Relaxed structures from a DFT study of the Ga vacancy at the Ga core of the Lomer edge dislocation in GaP (F-43m)

They can include metastable forms and reference structures, such as a clean host or a free molecule. Learned potentials proposed many of the starting structures, and made any amorphous part.

The defect in the dipole's cell (Ga279P280, charge -3), relaxed in r2SCAN:
559
Lattice="19.1433 -19.3605 -1.9294 19.1434 19.3605 1.9258 0 0 15.4207" pbc="T T T"
Ga 19.175 -17.3 -0.001
P 17.369 -15.868 -0.002
P 21.19 -15.922 -0.002
Ga 19.659 -11.768 -0.001
Ga 23.494 -11.804 -0.001
Ga 15.913 -11.665 -0.001
Ga 12.151 -11.503 -0.002
P 25.493 -10.458 -0.002
P 21.597 -10.391 -0.002
P 10.211 -10.252 -0.001
P 14.081 -10.257 -0.003
P 17.824 -10.335 -0.003
Ga 8.311 -6.41 -0.001
Ga 12.144 -6.399 -0.004
Ga 15.901 -6.29 -0.005
Ga 19.605 -6.212 0.002
Ga 23.453 -6.221 0.009
Ga 27.365 -6.119 -0.003
Ga 31.316 -6.12 -0.003
P 10.222 -5.156 -0.002
P 6.471 -5.021 0.001
P 13.977 -5.01 -0.01
P 21.5 -4.854 0.009
P 17.681 -4.829 -0.021
P 25.353 -4.771 -0.006
P 33.35 -4.768 -0.003
P 29.347 -4.652 -0.004
Ga 9.024 -1.18 -0.003
Ga 11.449 -1.182 -0.005
Ga 5.344 -0.785 0
Ga 15.156 -0.785 -0.026
Ga 1.48 -0.712 0
Ga 22.815 -0.684 -0.025
Ga 35.876 -0.668 -0.003
Ga 26.763 -0.575 -0.008
Ga 31.919 -0.574 -0.004
P 18.795 -18.648 1.927
Ga 21.4 -14.552 1.926
Ga 17.586 -14.505 1.926
P 23.41 -13.206 1.925
P 19.546 -13.141 1.925
P 15.838 -12.995 1.926
Ga 10.219 -8.958 1.926
Ga 14.079 -8.961 1.926
Ga 17.829 -8.993 1.927
Ga 21.601 -9 1.927
Ga 25.485 -9.031 1.93
Ga 29.343 -9.025 1.926
P 8.281 -7.703 1.927
P 12.152 -7.696 1.925
P 15.954 -7.621 1.923
P 19.697 -7.597 1.926
P 23.542 -7.629 1.932
P 27.415 -7.561 1.925
Ga 10.226 -3.875 1.926
Ga 6.596 -3.709 1.927
Ga 13.869 -3.705 1.922
Ga 17.501 -3.49 1.915
Ga 21.289 -3.466 1.921
Ga 25.208 -3.375 1.922
Ga 33.478 -3.37 1.925
Ga 29.331 -3.22 1.924
P 8.468 -2.421 1.926
P 11.983 -2.427 1.926
P 4.932 -2.125 1.928
P 15.529 -2.126 1.918
P 19.309 -2.066 1.92
P 23.148 -2.037 1.921
P 35.564 -2.032 1.925
P 27.146 -1.928 1.924
P 31.55 -1.926 1.925
Ga 7.879 1.839 1.927
Ga 12.597 1.823 1.92
Ga 3.895 2.015 1.928
Ga 16.566 1.981 1.895
Ga 20.402 2.027 1.904
Ga 24.173 2.108 1.918
Ga 34.531 2.121 1.924
Ga 27.7 2.572 1.923
Ga 31.001 2.574 1.924
P 10.211 2.985 1.927
P 5.997 3.328 1.927
P 14.445 3.334 1.923
P 18.392 3.436 1.921
P 22.195 3.485 1.923
P 25.757 3.767 1.925
P 32.945 3.771 1.925
P 29.351 4.12 1.925
Ga 8.266 7.419 1.929
Ga 12.139 7.422 1.932
Ga 16.07 7.548 1.926
Ga 19.909 7.578 1.924
Ga 23.652 7.681 1.921
Ga 27.416 7.853 1.924
P 10.203 8.891 1.93
P 14.068 8.906 1.929
P 17.971 8.971 1.928
P 21.743 9.023 1.926
P 25.483 9.097 1.925
Ga 19.975 13.138 1.926
Ga 23.699 13.052 1.926
Ga 16.111 13.152 1.927
P 18.097 14.534 1.927
P 21.911 14.522 1.926
Ga 19.175 -17.3 3.854
P 17.369 -15.868 3.854
P 21.19 -15.922 3.854
Ga 19.658 -11.771 3.854
Ga 23.495 -11.808 3.853
Ga 15.911 -11.668 3.854
Ga 12.15 -11.504 3.855
P 25.497 -10.467 3.852
P 21.596 -10.396 3.853
P 10.212 -10.251 3.856
P 14.08 -10.258 3.855
P 17.822 -10.339 3.854
Ga 8.309 -6.411 3.855
Ga 12.139 -6.404 3.855
Ga 15.889 -6.305 3.854
Ga 19.603 -6.224 3.854
Ga 23.45 -6.216 3.853
Ga 27.369 -6.125 3.853
Ga 31.318 -6.122 3.853
P 10.22 -5.156 3.855
P 6.472 -5.019 3.855
P 13.972 -5.015 3.855
P 17.673 -4.843 3.854
P 21.482 -4.837 3.854
P 25.355 -4.773 3.853
P 33.35 -4.769 3.853
P 29.348 -4.654 3.853
Ga 9.021 -1.182 3.855
Ga 11.446 -1.186 3.855
Ga 5.343 -0.785 3.856
Ga 15.136 -0.801 3.854
Ga 1.48 -0.712 3.856
Ga 18.971 -0.74 3.854
Ga 22.829 -0.684 3.854
Ga 35.876 -0.668 3.853
Ga 26.771 -0.577 3.853
Ga 31.919 -0.575 3.853
P 7.441 0.519 3.855
P 13.018 0.513 3.855
P 3.53 0.666 3.856
P 16.925 0.668 3.854
P 20.783 0.708 3.854
P 24.657 0.781 3.854
P 34.05 0.787 3.852
P 28.23 1.291 3.853
P 30.472 1.296 3.853
Ga 10.212 4.448 3.854
Ga 6.157 4.714 3.855
Ga 14.277 4.702 3.855
Ga 18.174 4.786 3.854
Ga 21.979 4.837 3.854
Ga 25.659 5.087 3.853
Ga 33.044 5.094 3.852
Ga 29.352 5.367 3.853
P 8.251 5.97 3.854
P 12.172 5.97 3.855
P 16.162 6.156 3.855
P 20.022 6.217 3.854
P 23.723 6.363 3.854
P 27.419 6.572 3.853
P 31.285 6.573 3.852
Ga 14.074 10.336 3.855
Ga 17.966 10.358 3.855
Ga 21.743 10.361 3.854
Ga 25.498 10.391 3.853
P 16.033 11.749 3.855
P 23.619 11.737 3.854
P 12.141 11.802 3.854
P 19.876 11.77 3.854
Ga 18.28 15.909 3.854
Ga 22.107 15.88 3.854
P 20.283 17.297 3.854
P 18.795 -18.648 5.782
Ga 21.399 -14.552 5.782
Ga 17.585 -14.505 5.782
P 23.407 -13.205 5.781
P 19.545 -13.141 5.782
P 15.837 -12.994 5.783
Ga 10.22 -8.957 5.784
Ga 14.079 -8.961 5.783
Ga 17.829 -8.993 5.781
Ga 21.601 -9 5.78
Ga 25.486 -9.032 5.776
Ga 29.345 -9.029 5.779
P 8.281 -7.702 5.784
P 12.152 -7.696 5.785
P 15.955 -7.62 5.786
P 19.697 -7.597 5.781
P 23.542 -7.63 5.774
P 27.416 -7.563 5.781
Ga 10.226 -3.874 5.784
Ga 6.596 -3.709 5.783
Ga 13.869 -3.705 5.787
Ga 17.501 -3.49 5.792
Ga 21.289 -3.466 5.786
Ga 25.208 -3.375 5.784
Ga 33.478 -3.37 5.781
Ga 29.331 -3.221 5.782
P 8.468 -2.42 5.784
P 11.983 -2.427 5.785
P 4.932 -2.125 5.784
P 15.529 -2.126 5.791
P 19.309 -2.066 5.787
P 23.148 -2.037 5.786
P 35.563 -2.032 5.78
P 27.146 -1.928 5.783
P 31.55 -1.926 5.781
Ga 7.879 1.839 5.784
Ga 12.597 1.823 5.79
Ga 3.896 2.014 5.784
Ga 16.566 1.981 5.813
Ga 20.402 2.027 5.804
Ga 24.173 2.108 5.79
Ga 34.53 2.121 5.78
Ga 27.7 2.572 5.783
Ga 31.001 2.574 5.782
P 10.211 2.986 5.783
P 5.997 3.328 5.783
P 14.445 3.334 5.787
P 18.392 3.436 5.788
P 22.195 3.485 5.785
P 25.757 3.767 5.782
P 32.945 3.771 5.781
P 29.352 4.12 5.781
Ga 8.27 7.414 5.781
Ga 12.14 7.421 5.777
Ga 16.07 7.547 5.784
Ga 19.909 7.578 5.785
Ga 23.652 7.681 5.786
Ga 27.417 7.854 5.783
P 10.205 8.889 5.779
P 14.068 8.906 5.78
P 17.971 8.971 5.782
P 21.743 9.023 5.781
P 25.483 9.098 5.782
Ga 19.974 13.138 5.782
Ga 23.699 13.053 5.782
Ga 16.111 13.151 5.783
P 18.097 14.534 5.782
P 21.911 14.522 5.782
Ga 19.174 -17.299 7.71
P 17.368 -15.868 7.71
P 21.187 -15.922 7.709
Ga 19.658 -11.768 7.709
Ga 23.492 -11.804 7.708
Ga 15.913 -11.665 7.71
Ga 12.151 -11.503 7.711
P 25.491 -10.458 7.709
P 21.596 -10.391 7.709
P 10.211 -10.252 7.711
P 14.081 -10.257 7.711
P 17.823 -10.335 7.711
Ga 8.311 -6.409 7.712
Ga 12.144 -6.399 7.713
Ga 15.902 -6.29 7.714
Ga 19.606 -6.212 7.705
Ga 23.454 -6.222 7.698
Ga 27.366 -6.121 7.709
Ga 31.316 -6.121 7.708
P 10.222 -5.156 7.712
P 6.471 -5.021 7.71
P 13.977 -5.01 7.719
P 21.501 -4.854 7.698
P 17.681 -4.829 7.729
P 25.354 -4.772 7.712
P 33.349 -4.769 7.709
P 29.347 -4.653 7.71
Ga 9.024 -1.18 7.712
Ga 11.449 -1.182 7.716
Ga 5.344 -0.785 7.711
Ga 15.156 -0.785 7.735
Ga 1.48 -0.712 7.711
Ga 22.815 -0.684 7.732
Ga 35.876 -0.668 7.708
Ga 26.763 -0.575 7.714
Ga 31.919 -0.574 7.71
P 7.441 0.519 7.712
P 13.018 0.518 7.72
P 3.53 0.666 7.711
P 20.781 0.704 7.728
P 24.652 0.778 7.716
P 34.05 0.787 7.708
P 28.228 1.29 7.71
P 30.471 1.296 7.71
Ga 10.201 4.454 7.709
Ga 6.153 4.715 7.711
Ga 14.248 4.73 7.704
Ga 18.169 4.785 7.73
Ga 21.968 4.823 7.731
Ga 25.654 5.084 7.715
Ga 33.043 5.095 7.709
Ga 29.349 5.365 7.711
P 8.244 5.973 7.71
P 12.152 5.986 7.702
P 16.154 6.159 7.708
P 20.018 6.216 7.71
P 23.714 6.354 7.712
P 27.415 6.569 7.71
P 31.283 6.572 7.709
Ga 14.073 10.334 7.709
Ga 17.965 10.356 7.711
Ga 21.742 10.36 7.71
Ga 25.498 10.392 7.71
P 16.032 11.748 7.71
P 23.618 11.736 7.709
P 12.141 11.801 7.709
P 19.875 11.77 7.71
Ga 18.28 15.909 7.71
Ga 22.107 15.881 7.71
P 20.283 17.297 7.709
Ga 19.014 -0.809 7.804
P 16.943 0.677 7.751
P 18.796 -18.648 9.637
Ga 21.398 -14.551 9.637
Ga 17.586 -14.504 9.637
P 23.405 -13.202 9.637
P 19.544 -13.139 9.637
P 15.837 -12.993 9.638
Ga 10.22 -8.957 9.638
Ga 14.084 -8.956 9.638
Ga 17.835 -8.983 9.638
Ga 21.6 -8.99 9.635
Ga 25.477 -9.02 9.637
Ga 29.341 -9.026 9.636
P 8.281 -7.703 9.639
P 12.153 -7.697 9.639
P 15.958 -7.615 9.641
P 19.7 -7.586 9.638
P 23.535 -7.614 9.638
P 27.413 -7.559 9.637
Ga 10.235 -3.871 9.639
Ga 6.597 -3.71 9.637
Ga 13.897 -3.68 9.646
Ga 21.23 -3.44 9.595
Ga 25.182 -3.356 9.638
Ga 33.477 -3.369 9.636
Ga 29.322 -3.214 9.637
P 8.47 -2.424 9.637
P 11.992 -2.423 9.643
P 4.933 -2.125 9.639
P 35.564 -2.032 9.636
P 27.14 -1.928 9.64
P 31.55 -1.925 9.637
Ga 7.875 1.844 9.639
Ga 12.569 1.838 9.646
Ga 3.893 2.015 9.639
Ga 34.529 2.122 9.636
Ga 27.691 2.567 9.643
Ga 31 2.575 9.638
P 10.192 2.993 9.636
P 5.991 3.329 9.639
P 14.387 3.374 9.624
P 18.373 3.427 9.638
P 22.153 3.451 9.647
P 25.743 3.757 9.638
P 32.944 3.772 9.636
P 29.344 4.116 9.637
Ga 8.263 7.42 9.638
Ga 12.136 7.422 9.636
Ga 16.064 7.546 9.639
Ga 19.906 7.574 9.641
Ga 23.65 7.679 9.639
Ga 27.415 7.853 9.637
P 10.201 8.891 9.637
P 14.065 8.906 9.637
P 17.968 8.969 9.638
P 21.741 9.021 9.637
P 25.482 9.097 9.637
Ga 19.974 13.138 9.638
Ga 23.699 13.052 9.636
Ga 16.111 13.151 9.638
P 18.096 14.534 9.637
P 21.91 14.522 9.637
Ga 17.607 -3.402 9.655
P 15.562 -2.113 9.658
P 23.13 -2.041 9.655
Ga 16.483 2.031 9.696
Ga 24.147 2.103 9.655
P 19.392 -1.994 9.782
Ga 20.372 1.946 9.757
Ga 19.174 -17.299 11.564
P 17.368 -15.867 11.564
P 21.187 -15.921 11.564
Ga 19.659 -11.765 11.564
Ga 23.491 -11.802 11.564
Ga 15.914 -11.663 11.565
Ga 12.151 -11.503 11.564
P 25.49 -10.456 11.564
P 21.595 -10.387 11.564
P 10.211 -10.253 11.565
P 14.081 -10.257 11.565
P 17.824 -10.332 11.565
Ga 8.312 -6.409 11.565
Ga 12.146 -6.398 11.565
Ga 15.911 -6.279 11.565
Ga 19.616 -6.194 11.564
Ga 23.426 -6.19 11.564
Ga 27.359 -6.115 11.564
Ga 31.314 -6.119 11.564
P 10.223 -5.156 11.565
P 6.472 -5.02 11.566
P 13.979 -5.011 11.565
P 17.69 -4.823 11.564
P 21.485 -4.806 11.564
P 25.348 -4.766 11.564
P 33.348 -4.769 11.563
P 29.345 -4.651 11.564
Ga 9.019 -1.183 11.565
Ga 11.44 -1.173 11.566
Ga 5.345 -0.784 11.566
Ga 1.48 -0.712 11.566
Ga 15.205 -0.705 11.565
Ga 35.878 -0.668 11.563
Ga 22.673 -0.625 11.564
Ga 26.736 -0.568 11.563
Ga 31.922 -0.571 11.563
P 7.438 0.52 11.566
P 12.995 0.53 11.565
P 20.501 0.453 11.564
P 3.53 0.665 11.566
P 24.608 0.748 11.564
P 16.944 0.762 11.564
P 34.053 0.786 11.563
P 28.224 1.279 11.564
P 30.475 1.296 11.563
Ga 10.195 4.456 11.566
Ga 6.15 4.717 11.566
Ga 14.243 4.727 11.565
Ga 18.161 4.776 11.565
Ga 21.969 4.82 11.565
Ga 25.653 5.083 11.564
Ga 33.043 5.095 11.564
Ga 29.349 5.365 11.563
P 8.24 5.977 11.566
P 12.148 5.988 11.566
P 16.149 6.158 11.565
P 20.013 6.211 11.565
P 23.713 6.353 11.564
P 27.414 6.567 11.564
P 31.283 6.572 11.564
Ga 14.07 10.335 11.565
Ga 17.964 10.355 11.565
Ga 21.742 10.36 11.564
Ga 25.498 10.392 11.564
P 16.031 11.747 11.565
P 23.618 11.736 11.564
P 12.139 11.802 11.566
P 19.874 11.769 11.565
Ga 18.281 15.909 11.565
Ga 22.108 15.881 11.565
P 20.284 17.296 11.565
P 19.391 -1.993 13.347
Ga 20.372 1.946 13.372
Ga 16.483 2.031 13.433
P 18.795 -18.648 13.492
Ga 21.399 -14.551 13.492
Ga 17.586 -14.504 13.492
P 23.407 -13.203 13.491
P 19.545 -13.139 13.491
P 15.838 -12.993 13.492
Ga 10.22 -8.957 13.492
Ga 14.084 -8.956 13.491
Ga 17.835 -8.983 13.492
Ga 21.6 -8.99 13.493
Ga 25.477 -9.02 13.491
Ga 29.342 -9.025 13.492
P 8.281 -7.702 13.492
P 12.153 -7.697 13.491
P 15.958 -7.615 13.489
P 19.7 -7.586 13.491
P 23.536 -7.614 13.489
P 27.413 -7.559 13.491
Ga 10.235 -3.871 13.492
Ga 6.597 -3.71 13.494
Ga 13.897 -3.681 13.484
Ga 17.606 -3.402 13.474
Ga 21.23 -3.44 13.532
Ga 25.182 -3.356 13.488
Ga 33.477 -3.368 13.49
Ga 29.322 -3.213 13.49
P 8.47 -2.424 13.493
P 11.991 -2.423 13.489
P 4.933 -2.125 13.494
P 15.562 -2.114 13.472
P 23.129 -2.04 13.473
P 35.564 -2.032 13.49
P 27.14 -1.928 13.487
P 31.55 -1.925 13.489
Ga 7.874 1.844 13.493
Ga 12.568 1.838 13.485
Ga 3.893 2.015 13.494
Ga 24.147 2.103 13.473
Ga 34.529 2.122 13.49
Ga 27.691 2.567 13.484
Ga 31 2.575 13.489
P 10.192 2.993 13.495
P 5.991 3.33 13.493
P 14.387 3.374 13.506
P 18.373 3.427 13.492
P 22.153 3.451 13.482
P 25.743 3.757 13.489
P 32.944 3.772 13.491
P 29.344 4.116 13.49
Ga 8.262 7.421 13.494
Ga 12.135 7.423 13.495
Ga 16.064 7.546 13.491
Ga 19.906 7.574 13.488
Ga 23.65 7.679 13.489
Ga 27.415 7.852 13.49
P 10.2 8.892 13.495
P 14.064 8.907 13.494
P 17.968 8.969 13.492
P 21.741 9.021 13.491
P 25.482 9.096 13.491
Ga 19.974 13.138 13.492
Ga 23.7 13.053 13.492
Ga 16.11 13.151 13.493
P 18.096 14.534 13.492
P 21.911 14.522 13.492
Ga 19.013 -0.809 15.324
P 7.44 0.519 15.42
P 13.018 0.518 15.41
P 3.53 0.665 15.421
P 16.942 0.677 15.378
P 20.781 0.705 15.4
P 24.652 0.778 15.413
P 34.05 0.787 15.417
P 28.228 1.29 15.417
P 30.471 1.296 15.417
Ga 10.2 4.455 15.422
Ga 6.152 4.716 15.421
Ga 14.248 4.73 15.427
Ga 18.169 4.785 15.4
Ga 21.968 4.823 15.398
Ga 25.654 5.084 15.413
Ga 33.044 5.096 15.418
Ga 29.349 5.365 15.416
P 8.243 5.976 15.422
P 12.152 5.987 15.429
P 16.154 6.159 15.422
P 20.018 6.216 15.419
P 23.714 6.354 15.416
P 27.415 6.568 15.418
P 31.283 6.572 15.417
Ga 14.071 10.335 15.421
Ga 17.965 10.356 15.419
Ga 21.742 10.36 15.418
Ga 25.498 10.392 15.418
P 16.032 11.748 15.421
P 23.619 11.737 15.419
P 12.14 11.802 15.421
P 19.875 11.77 15.42
Ga 18.281 15.909 15.42
Ga 22.108 15.881 15.419
P 20.284 17.296 15.419
